Simulation summary

When Bi2STeF2 [P3m1] is calculated with r²SCAN+D3(BJ), the E_f is -1.29 eV atom⁻¹.
When MgYIr2Ga2 [P-3m1] (-1% biaxial strain in the (0001) plane) is calculated with SCAN+rVV10, the theoretical VBM–CBM gap is 0.00 eV.